Calculations on the (010) surface of Ba3Sc(CO3)F7 (Cmcm) (ending in Sc over 4 F and 2 Ba) with r²SCAN yield a calculated forbidden gap width at the crystal surface of 4.03 eV. Calculations on the CsCl-type TiCo(100) surface (terminated by half a plane of Co over Ti) with r²SCAN yield an azimuthally averaged tensile surface stress of 1.9 N/m. Calculations on ordered ZnSe0.25S0.75 (R3m, rhombohedral) with r²SCAN yield an E_form of -0.94 eV atom⁻¹. Calculations on the (103) surface of CoPt2 (I4/mmm) (ending in CoPt2 over CoPt2) with r²SCAN yield a sphere-integrated magnetic moment of the topmost platinum atoms of 0.25 Bohr magnetons and a sphere-integrated magnetic moment of the topmost cobalt atoms of 2.29 Bohr magnetons. Calculations on a P substitutional on Sn (P_Sn) in tetragonal rutile tin dioxide (Δμ at the growth limit of lowest defect ΔHf) with r2SCAN with HSE06 band edges (remark: further charges may be stable) yield a formation energy (charge +1, Fermi level at VBM) of 0.35 eV and a formation energy (charge 0, Fermi level at VBM) of 3.16 eV. Calculations on Sr on Zr's site next to interstitial F in monoclinic ZrO2 (P21/c) with r²SCAN (remark: Sr_Zr–F_i(0) can rearrange into a lower defect; the host may rearrange around Sr_Zr–F_i(0); Sr_Zr–F_i(-1) can rearrange into a lower defect; the host may rearrange around Sr_Zr–F_i(-1); Sr_Zr–F_i can rearrange into a lower defect) yield a (-1/0) acceptor level above the valence band of 0.14 eV. With r²SCAN, we obtain for a neutral Al-site vacancy (V_Al) in L12 titanium trialuminide (Pm-3m, cubic) (Al-rich limit) a defect formation enthalpy ΔHf of 1.08 eV. With r2SCAN with HSE06 band edges, we obtain for a La-site vacancy (V_La) in La3BiO6 (R-3, rhombohedral) (remark: further charges may be stable) an unpaired electron count at charge -2 of 1 and an unpaired electron count at charge -3 of 0.00.